Simulation summary

IrZnIn2 [#194], neutral Ne interstitial, cell size N_atoms = 32 by GGA-PBEsol → density of states within about 0.4 eV of the Fermi energy 0.233 states/eV per atom